DFT results

1. scission of surface-bound Al(CH3)Cl2 into surface-bound AlCl2 and CH3 on the Al/Sc termination of Al3Sc(111): RPBE//rev-vdW-DF2 (remark: this method puts whole depositions too far uphill) reaction energy (each species adsorbed separately) 0.21 eV
2. reaction Mo(PhEt)2* → Mo(cyclo[C(CHCH3)CHCHCHCHCH])(PhEt)* + H* on Mo(321), PhEt: ethylbenzene: rev-vdW-DF2 (remark: this method puts whole depositions too far uphill; close to its periodic image, so may depend on the cell's size) reaction energy (each species adsorbed separately) -0.76 eV
3. reaction Cu(P(CH3)3)(Cp)* + H* → Cu(P(CH3)3)* + CpH* on Al-terminated θ-CuAl2(001): rev-vdW-DF2 (remark: this method puts whole depositions too far uphill) reaction energy (each species adsorbed separately) -1.32 eV
4. 2×1-reconstructed Si(001) with a single atomic layer of Ge at the surface, otherwise H-saturated, reaction GeH2* → Ge* + H2(g) (elimination from an adsorbed fragment; the group's H leaves with one of its own H atoms) bridging the two atoms of one dimer (Ge and Ge), surface supercell of 2.36 nm²: rev-vdW-DF2//r2SCAN+rVV10 (remark: not checked against measurements) reaction energy (to the separated products) 0.38 eV